NbRu<sub>2</sub>Si<sub>2</sub>Zr (Pm), +1% axial strain in the [100] direction
functional: PET-MAD-S 1.6 (machine-learned potential)
energy relative to the unstrained cell: 1.155 meV/atom
uniaxial stress, positive in tension: 2.428 GPa

Co<sub>5</sub>Ge<sub>3</sub>NiSi<sub>3</sub> (Imm2)
functional: DFT (r2SCAN)
calculated band gap: 0.00 eV

gallium(III) antimonide, 2D sheet
functional: PET-MAD-S 1.6 (machine-learned potential)
remark: without LO-TO splitting
highest zone-center phonon: 196 cm-1

Al<sub>2</sub>LaLuO<sub>6</sub> (P-3m1), biaxially strained by +0.75% in the (11-20) plane
functional: HSE06@PBE
calculated band gap: 5.15 eV

Mo<sub>2</sub>N<sub>4</sub>NbZr (P2/m), biaxially strained by -1.5% in the (001) plane
functional: DFT (r2SCAN)
volume: 10.5 Å³/atom

NbRu<sub>6</sub>Ta<sub>5</sub> (C2/m)
functional: DFT-PBEsol
volume: 15.5 Å³/atom

AsClTi (P3m1), biaxially strained by +1% in the (0001) plane
functional: PBE+D3(BJ)
strain normal to the (0001) plane: -0.437 %

HgTe<sub>2</sub>Zn (P3m1)
functional: MACE-MPA-0+D3(BJ) (machine-learned potential)
formation energy: -0.22 eV/atom

K<sub>4</sub>P<sub>2</sub>Zn (R-3m), biaxially strained by +4.5% in the (0001) plane
functional: DFT-PBE
calculated band gap: 0.87 eV

RbN2 (I4/mmm), -0.75% biaxial strain in the (100) plane
functional: DFT-PBEsol
volume: 20.8 Å³/atom

1T-SSeSn, biaxially strained by +0.5% in the (0001) plane
functional: PBEsol+D3(BJ)
hole mass (harmonic mean over directions): 0.537 m_e
energy relative to the unstrained cell: 0.414 meV/atom
mean in-plane stress, positive in tension: 0.665 GPa

InAlN2 (P3m1), +0.75% biaxial strain in the (0001) plane
functional: GW (G₀W₀@PBE)
calculated smallest direct gap: 2.057 eV
experimental value: Al0.5In0.5N (alloy, wurtzite, P63mc): optical gap = 2.56 eV (film, sputtered on sapphire, degenerate n-type 10^20-10^21 cm-3, Burstein-Moss shifted)

tetragonal copper cadmium germanium selenide, biaxially strained by -3.6% in the (001) plane
functional: PET-OMAD-S (machine-learned potential)
energy relative to the unstrained cell: 12.82 meV/atom
mean in-plane stress, positive in tension: -2.608 GPa

LiNa2CuSe2 (P-6m2)
functional: PET-OMAD-S (machine-learned potential)
lowest optical phonon at the zone centre (negative if imaginary): 62.72 cm⁻¹

STeW (P3m1)
functional: optB88-vdW
volume: 22.4 Å³/atom

AgLaO<sub>2</sub> (P6<sub>3</sub>/mmc), at a pressure of 5 GPa
functional: DFT-PBE
volume: 18.7 Å³/atom